DFT results

compound  case  method  remark  result
SiBrI* dissociation to SiBr* and I* on C54-phase TiSi2(131) with mixed Si/Ti termination (indexed with a < b < c)  -  harmonic transition-state theory on r2SCAN+rVV10//rev-vdW-DF2  the same calculation in rev-vdW-DF2 missed its lab check on barriers; a lower path, on which other bonds change too, may exist; the barrier may be far too high, as the path may not begin at the reactant's lowest pose; the path may not begin at the reactant's pose  base-10 logarithm of the per-site reverse rate constant in s⁻¹ at 300 °C and unit coverages 5.8
TiO2 (anatase)  coherently strained (112) film, biaxial ε∥ = 0%, I41/amd symmetry  PBEsol  not checked against measurements  wavenumber of the lowest-lying optic mode at the Brillouin-zone centre (24-atom cell, no LO–TO splitting) 70 1/cm; highest optical phonon frequency at q = 0 (24-atom cell, no non-analytical correction) 807 1/cm
a shorted capacitor of tetragonal (P4mm) KNbO3 (001) between SrO-ended SrMoO3(001) electrodes  17 cation planes thick, ending in NbO2, cubic perovskite SrMoO3 strained to fit the film, abrupt single-domain model  PBEsol on r2SCAN+rVV10 geometries  not checked against measurements; sensitive to the k-mesh; carriers spilled into the film in r2SCAN+rVV10, so barriers and fields reflect a pinned band edge, not the interface; rough, as the potential in the film isn't linear  electric field in the film perpendicular to the interfaces (positive in the polarisation direction) 0.0 MV/cm
cubic GaP  substitutional S impurity at the P site, q = +1, defect density 1×10²⁰ cm⁻³, without phonon-carrier scattering  r2SCAN + T-matrix and Boltzmann transport  this method missed its lab check on dopants that give free carriers; the defect's scattering is probably a little low  mean phonon relaxation rate due to defect scattering at 0.5 THz 0.00093 ns⁻¹; mean phonon relaxation rate due to defect scattering at 1 THz 0.019 ns⁻¹; mean phonon relaxation rate due to defect scattering at 1.5 THz 0.15 ns⁻¹; mean phonon relaxation rate due to defect scattering at 2 THz 1.1 ns⁻¹; mean phonon relaxation rate due to defect scattering at 3 THz 17 ns⁻¹
amorphous In-Ga-Zn oxide (In:Ga:Zn = 1:2:1)  O atom (bonded to 2 In, 1 Ga and 1 Zn; 3.40 Å from the defect) at interstitial H (charge -1; as a hydroxyl; nearest metals Ga at 2.3 Å, In at 2.5 Å, Ga at 2.6 Å, In at 2.8 Å and Ga at 2.9 Å)  HSE06 on r2SCAN geometries  such values missed their lab check; a learned potential made the glass; it may ionize in a larger cell; metals trap two of the electrons, and in HSE06 such forms are almost never as stable as charge +1; includes a lasting rearrangement of the glass  ¹⁷O quadrupolar coupling constant C_Q 1.83 MHz
Hf0.5Zr0.5O2 in space group Pca2₁ (No. 29)  epitaxially strained to the (001) plane of the polar phase at 0% biaxial strain, in its own lowest-energy orientation, single Hf16Zr16O64 SQS  LDA  not checked against measurements  total energy relative to the ferroelectric orthorhombic (Pca2_1) film 0.0 meV per formula unit
one oxygen atom introduced into the amorphous W2N structure  averaged over cells, excluding ZPE  r2SCAN  not checked against measurements; a cell of the glass isn't fully settled; a learned potential made the glass  dissolution energy per atom from gaseous triplet O2 at the most stable site -3.04 eV
the reaction CH3NH2* → CH3* + NH2* on Si-terminated TiSi(210) (axes b < c < a)  -  rev-vdW-DF2  this method missed its lab check  energy barrier for the surface reaction from the adsorbed initial state 2.09 eV; transition-state level on the energy profile, with the gas-phase reactant as zero 0.71 eV
pristine monoclinic ZrO2(-111)  Cl atom (bonded to 2 Zr of the surface) of reacted AlCl3 (split into AlCl2 (on O and Zr) and Cl (on Zr)), θ = 0.75 nm⁻²  PBEsol ΔSCF on r2SCAN+rVV10 geometries  not checked against measurements; other products may be lower  Cl 2p3/2 core-level shift (CLS) from the line of Cl bound to Al in gas-phase AlCl3 -3.11 eV
clean molybdenum (110) surface  reaction SiH3(NiPr2) → SiH2(NiPr2)* + H* (SiH3(NiPr2) = (diisopropylamino)silane) at a full inhibitor layer of aniline (bound by aniline → C6H6N* + ½ H2; 2.6 per nm²), 1.54 nm² surface unit cell, gas-phase pressure of 10 Pa  transition-state theory on optB88-vdW//r2SCAN+rVV10  not checked against measurements; a product has no bond to the surface, and might desorb; other bonds change too; with estimated vibrations  log10 of the backward rate constant (s⁻¹) at 250 °C -6.7
(101) surface of α-cristobalite SiO2 with a single-silanol density of 4.9 nm⁻²  etch step (*O)3Ti(OH) + HF(g) → (*O)3TiF + H2O(g) (HF replacing OH; Ti in place of the reacting Si atom), in-plane cell area of 1.63 nm²  HSE06-D3(BJ)//r2SCAN+rVV10  not checked against measurements  reaction energy from separated reactants to separated products -0.40 eV; relative energy of the adsorbed product state (separated reactants = 0) -1.08 eV; desorption energy E_des of the volatile product 0.68 eV
Rh_2 on hydroxylated α-Al2O3(0001) (15.3 bridging OH nm⁻²)  lowest-energy geometry found, no chemical reaction with the support  rev-vdW-DF2  the same calculation in r2SCAN+rVV10 missed its lab check  energy released per atom when isolated adatoms aggregate into the cluster (positive if exothermic) 0.99 eV; energy to remove one atom from the cluster as an isolated adatom 1.98 eV; E_f/atom, referenced to the bulk metal 3.75 eV; cluster binding energy per atom with respect to atoms in vacuum (> 0 if bound) 2.36 eV
SiO2 film on the Si(001) substrate in model 3  Si atom (bonded to 3 O at 1.63 to 1.65 Å and 1 Si at 2.40 Å; 1.5 Å from the defect's centre; 1.3 Å into the amorphous SiO2 from the interface) at an O vacancy (charge 0; 2.7 Å into the amorphous SiO2 from the interface) in a stack  HSE06 ΔSCF  atoms' shifts narrowly missed their lab check; one small model of the interface; the frozen core made Si's shifts 12% too large in test molecules  change in the same atom's Si 2p binding energy on introducing the defect -0.63 eV
SiMe3(NMe2) adsorbed on bare bixbyite In2O3(111)  0.56 intact molecules per nm²  rev-vdW-DF2//r2SCAN+rVV10  not checked against measurements  Ead (negative values indicate attraction to the surface) -1.11 eV
cleavage of the SbOCl–Cl bond in gas-phase SbOCl2  -  ωB97M-V//ωB97X-D3(BJ)  not checked against measurements  bond dissociation energy D_0 1.82 eV
gas-phase reaction TiI2 → TiI + I  -  ωB97M-V//PBE0-D3(BJ)  unsure, as CCSD(T) disagrees  ΔH_diss(298 K) of the bond 333.9 kJ mol⁻¹; Gibbs energy change on reaction at 298 K and 1 bar 298 kJ mol⁻¹; Gibbs energy change on reaction at 500 K and 1 bar 272 kJ mol⁻¹; Gibbs energy change on reaction at 700 K and 1 bar 246 kJ mol⁻¹
free pair of neutral yttrium and rhodium atoms  zero of energy at infinitely separated atoms, lowest electronic state obtained  scalar-relativistic Hartree-Fock  not checked against measurements  pair interaction energy at an interatomic distance of 1.3 Å 42.23 eV; pair interaction energy at an interatomic distance of 1.4 Å 25.19 eV; pair interaction energy at an interatomic distance of 1.5 Å 14.61 eV; pair interaction energy at an interatomic distance of 1.6 Å 8.174 eV; pair interaction energy at an interatomic distance of 1.8 Å 2.275 eV; pair interaction energy at an interatomic distance of 2 Å 0.588 eV
Ge (Fd-3m) with Ga on 1.85% of the Ge sites (8.1×10²⁰ cm⁻³)  periodic array of neutral dopants, at the undoped r2SCAN lattice, no spin-orbit coupling, conduction band edge taken at L  r2SCAN  the same calculation in HSE06 missed its lab check; the band edge that is followed isn't the host's outermost in this method  theoretical dopant-induced band-gap change ΔEg between host-derived band edges -0.038 eV
H-passivated GaN(0001), except at the reaction site  reaction OH* + H* → O* + H2(g) (elimination from an adsorbed fragment; the group's H leaves with the other site's H) at two neighbouring top atoms (Ga-OH and Ga-H), 0.75 ML H coverage, 1.05 nm² surface cell  transition-state theory on RPBE//r2SCAN+rVV10  not checked against measurements; the surface rearranged as it relaxed  log10 of the rate coefficient for crossing the barrier, in s⁻¹, at 700 °C 4.9; log10 of the rate coefficient for crossing the barrier, in s⁻¹, at 900 °C 6.1; log10 of the rate coefficient for crossing the barrier, in s⁻¹, at 1100 °C 7.0
amorphous indium gallium zinc oxide with an atomic ratio of In:Ga:Zn = 5:1:6  O atom (bonded to 1 Ga and 3 Zn; 3.40 Å from the defect) at interstitial H (charge -1; as H on metal; nearest metals Zn at 1.6 Å, In at 2.0 Å, Zn at 3.0 Å, Ga at 3.1 Å and Zn at 3.2 Å)  LAK on r2SCAN geometries  such values missed their lab check; a learned potential made the glass; usually not the lowest form at this charge  ¹⁷O quadrupolar coupling constant C_Q 3.88 MHz
elementary step OC(O)C(O)CC(O)O* + * → CC(O)C(O)O* + CO2* on Cu(111)  -  harmonic transition-state theory on optB88-vdW//rev-vdW-DF2  the same calculation in rev-vdW-DF2 missed its lab check on barriers  log10 of the rate constant of the forward reaction in s⁻¹ at 200 °C 6.4; log10 of the rate constant of the forward reaction in s⁻¹ at 300 °C 7.7; log10 of the rate constant of the forward reaction in s⁻¹ at 400 °C 8.6; base-10 logarithm of the per-site reverse rate constant in s⁻¹ at 300 °C and unit coverages 6.0
wurtzite GaN with Sc on 45.8% of the cation sites  stress-free, one quasi-random Ga26Sc22N48 cell, single domain  r2SCAN+rVV10  -  e33 (clamped-ion) -0.84 C/m²; ion-relaxation contribution to e33 3.08 C/m²; C33 at fixed internal atomic coordinates 327 GPa
zinc-blende GaAs  defect pair of a substitutional Si impurity at the Ga site and an As vacancy, total magnetic moment 1 μB for q = +1 and 0 μB for q = 0  HISS  one charge is never the lowest (negative U); such values missed their lab check  vertical emission energy for radiative capture of an electron by the defect in charge state +1 0.80 eV; vertical photoionization energy for electron emission from charge state 0 1.52 eV; Eem for hole capture at q = 0 (vertical, if radiative) 0.20 eV; vertical excitation energy from the VBM to the defect level, initial charge state +1 0.92 eV
Cl* + H2O* → OH* + HCl* on Si-terminated CoSi2(111)  -  harmonic transition-state theory on r2SCAN+rVV10//rev-vdW-DF2  the same calculation in rev-vdW-DF2 missed its lab check on barriers; no saddle was found on the path  base-10 logarithm of the per-site reverse rate constant in s⁻¹ at 300 °C and unit coverages 13.1
freestanding (010)-oriented monoclinic HfO2 (P21/c) thin film with a thickness of 6 cation layers  with 2 adsorbed NH3 per face in a 26 Å² surface unit cell  r2SCAN+rVV10  not checked against measurements; sensitive to the arrangement of H  magnitude of the vacuum potential step across the slab 0.01 eV; Δ(E_vac − E_VBM) relative to the bare film (bulk VBM, mean of the two faces) -3.55 eV
rearranged amorphous Si3N4 with NH2 and NH groups  one impact of a neutral 50 eV Ar atom, incident along the normal, on a line that passes 1.12 Å from N 4.2 Å below the top and 0.41 Å from Si 5.2 Å below the top, slab at 0 K  r2SCAN molecular dynamics  one trajectory, not a mean; a learned potential made the glass  kinetic energy of the atoms remaining in or on the target in the last MD frame (451 fs) 6.93 eV; final ΔE_pot (t = 451 fs) 6.26 eV; energy extracted by the damping forces emulating the rest of the solid over the whole 451 fs run 34.91 eV
thiophene adsorbed on Ru(0001), with a quarter layer of O in hcp hollows (2×2)  0.99 intact molecules per nm²  r2SCAN+rVV10  partly dissociated, with a bond stretched by over 18%; a bond of the surface opens  E_def(surface) 2.88 eV; E_def(adsorbate) 3.75 eV; interaction energy of the deformed adsorbate and surface -8.37 eV; Ec^nl contribution to E_ads -0.67 eV
formation of SiClN(C(CH3)(NCH(CH3)2))(CH(CH3)2)* and Cl* from SiCl2N(C(CH3)(NCH(CH3)2))(CH(CH3)2)* on the CoSi(100) surface terminated by Co and Si atoms  -  harmonic transition-state theory on RPBE//rev-vdW-DF2  -  log10 of the rate constant of the forward reaction in s⁻¹ at 200 °C 7.2; log10 of the rate constant of the forward reaction in s⁻¹ at 300 °C 8.1; log10 of the rate constant of the forward reaction in s⁻¹ at 400 °C 8.8; base-10 logarithm of the per-site reverse rate constant in s⁻¹ at 300 °C and unit coverages 6.8
bare (100) face of TiN  reaction Ru(EtCp)2 → C14H17Ru* + H* (by C-H scission, on the surface's metal atoms; Ru(EtCp)2 = bis(ethylcyclopentadienyl)ruthenium) at a full inhibitor layer of butanal (bound by butanal → C4H7O* + ½ H2; 5.6 per nm²), less one molecule per cell,, 1.78 nm² surface unit cell, gas-phase pressure of 10 Pa  transition-state theory on rev-vdW-DF2//r2SCAN+rVV10  not checked against measurements; a higher saddle may lie on the way; an unconfirmed saddle; with estimated vibrations  Arrhenius activation energy of the surface reaction starting from the adsorbed state at 250 °C 2.23 eV; common logarithm of the forward reaction rate coefficient (per second, from the adsorbed state) at 250 °C -8.0; log10 of the reactive sticking probability at 250 °C -23.5
amorphous indium gallium zinc oxide with an atomic ratio of In:Ga:Zn = 1:3:2  O atom (bonded to 2 Ga and 1 Zn; 3.65 Å from the defect) at interstitial H (charge -1; as H on metal; nearest metals Zn at 1.6 Å, Ga at 1.8 Å, Zn at 2.8 Å, Zn at 2.9 Å and Ga at 2.9 Å)  r2SCAN  such values missed their lab check; a learned potential made the glass; usually not the lowest form at this charge  ¹⁷O quadrupolar coupling constant C_Q 5.62 MHz; η (EFG) 0.60
InGaZnO4 in a low-density amorphous state at 5.53 g/cm³  O atom (bonded to 1 In, 1 Ga and 2 Zn at 1.85 to 2.28 Å), defect-free quenched configuration #2  HSE06 on r2SCAN geometries  such values missed their lab check; a learned potential made the glass  ¹⁷O quadrupolar coupling constant C_Q -3.98 MHz
the reaction Ta(CH3O)5(g) + Si2H6(g) → TaSi2(s) + 5 CO(g) + 21/2 H2(g)  -  RPBE//rev-vdW-DF2  this method missed its lab check, putting depositions too far uphill  reaction energy from total electronic energies 8.87 eV; reaction free energy at 200 °C with each gas at 1 bar -1.13 eV; reaction free energy at 300 °C with each gas at 1 bar -2.80 eV; reaction free energy at 400 °C with each gas at 1 bar -4.49 eV